Zn2SiS4 (I-42d) by HSE06 → theoretical band gap 3.50 eV
WSeTe (P3m1) by HSE06 → theoretical band gap 0.00 eV
Mg4ZrTiO8 (P-1) by HSE06+BSE → binding energy of the lowest direct exciton 1.333 eV, energy of the lowest bright exciton 3.743 eV, refractive index at 589 nm with excitons 2.009
CdZrF₆ (Cmme) by optB88-vdW → mean electron mass 0.65 electron masses
SnGeSSe₃ (P2₁/m), (100)-plane biaxial strain: +3% by MACE-MPA-0+D3(BJ) (machine-learned potential) → volume 23.6 Å³ per atom
CoPt6Cu5 (Immm) by PET-OMat-S (machine-learned potential) → volume 13.8 Å³ per atom
PuCo₂ (Fd-3m) by PET-OMat-S (machine-learned potential) (remark: doubtful: the cell is unstable against strain in DFT) → bulk modulus 84 GPa
K₆AsBi (P-6m2), (10-10)-plane biaxial strain: +0.5% by SCAN+rVV10 → energy relative to the unstrained cell 0.139 meV/atom, mean in-plane stress, positive in tension 0.132 GPa
NiH₃ (Pm-3m) by MACE-MPA-0 (machine-learned potential) → volume 4.6 Å³ per atom
Hf₃ZrPd₄Ge₄ (Cm), uniaxially strained by +0.5% along [100] by PET-OMat-S (machine-learned potential) → energy relative to the unstrained cell 0.175 meV/atom, uniaxial stress, positive in tension 0.659 GPa
Sn₂Cd₂Se₃Te (C2/m) by HSE06 → theoretical band gap 0.00 eV
Y2Co2CIn2 (C2/m), at 10 GPa by r2SCAN → lattice constant a 10.93 Å, lattice constant b 3.773 Å, lattice constant c 7.198 Å, density 7.468 g/cm³, mean distance to the nearest neighbour 2.177 Å, shortest distance from Co to its first shell of neighbours 1.751 Å
La2Pd2Sn (P4/mbm) by HSE06 → theoretical band gap 0.00 eV
Ba2BiNbO6 (C2/m) by MGGAC (remark: doubtful) → hole mass (harmonic mean over directions) 0.402 m_e
NaNbO₃ (Pm-3m) by TASK (remark: doubtful) → hole mass (harmonic mean over directions) 1.571 m_e
CClF₃ (Cmc2₁), external pressure of 2 GPa by HSE06+D3 → theoretical band gap 8.80 eV
CoAlGe (Pnma) by PBEsol → density of states within about 0.4 eV of the Fermi level 0.534 states/eV per atom
C₆Cl₄Se₆Ru₂ (C2/m), external pressure of 2 GPa by rVV10 → hole mass (harmonic mean over directions) 1.285 m_e
fluorite-type AuGa₂ by PBEsol → bulk modulus 87 GPa
MgGa2Te4 (Ama2) by r2SCAN → hole mass (harmonic mean over directions) 0.588 m_e, median energy of the optical transitions 4.365 eV, energy relative to the I-42m order 10.84 meV/atom
Mn₃Pt (Pm-3n) by HSE06 (remark: not the ground state) → energy of formation -0.23 eV per atom
Hf₂N (I4₁/amd), uniaxially strained by +2.4% along [110] by r2SCAN → density of states within about 0.2 eV of the Fermi level 0.421 states/eV per atom, uniaxial stress, positive in tension 5.348 GPa
Zn₂PbS₃ (P-3m1) by MACE-MPA-0 (machine-learned potential) → bulk modulus 71 GPa
TlI-type SnS, (010)-plane biaxial strain: -1% by LMBJ → mean electron mass 0.27 electron masses [measured: unstrained SnS (orthorhombic, Pnma): electron mass 0.45 m_e (density-of-states)]